Compound  System  Functional  Remark  Result
gaseous Cu(thd)  name: (2,2,6,6-tetramethyl-3,5-heptanedionato)copper  ωB97M-V without VV10//ωB97X-D3(BJ)  -  permanent dipole moment (PDM) 0.27 D
2-atom Ir cluster on the bare TiN(100) surface  lowest-energy structure found, unreacted with the surface  RPBE  the same calculation in r2SCAN+rVV10 missed its lab check  average adatom–adatom binding energy per atom of the cluster, isolated-adatom reference (positive = attractive) 0.42 eV; detachment energy of one atom to an isolated adatom 0.83 eV; per-atom energy with the bulk metal as zero 2.21 eV; cohesive energy per atom of the adsorbed cluster, including its bonding to the surface, vs. free atoms (positive = bound) 4.32 eV
methylated a-SiO2 (SiOCH model) with 2.8 Si-CH3 and 1.4 OH per nm²  reaction O-H* + SiH4 → O-SiH3* + H2, A = 1.45 nm² per cell  rev-vdW-DF2//r2SCAN+rVV10  r2SCAN+rVV10 missed its lab check on barriers; one patch of a glass that a learned potential made; the slab may have a lower form  transition-state energy relative to the adsorbed state 1.65 eV; transition-state energy relative to the separated reactants 1.36 eV
unsupported monoclinic θ-Al2O3(100) film (C2/m, 6 cation layers)  indexed on a 11.8 × 2.9 × 5.6 Å cell, 2×1 cell, with 2 × (O replaced by 2 F) on each face per 33 Å² cell  r2SCAN+rVV10  not checked against measurements  surface energy γ (mean of both faces, relative to the crystal and free HF and H2O at 0 K) 0.12 J/m^2; energy relative to the bulk α (corundum, R-3c) phase and free HF and H2O at 0 K 97.9 meV per cation; energy of the crystal that it was cut from relative to the bulk α (corundum, R-3c) phase 76.9 meV per cation; surface reaction energy for HF on the bare film, per O swapped for 2 F with H2O eliminated (negative if downhill) -0.889 eV; absolute electrostatic potential energy difference between the vacuum regions on either side of the slab 0.00 eV; IE shift vs. bare film (from bulk E_v, avg. of both faces) 1.87 eV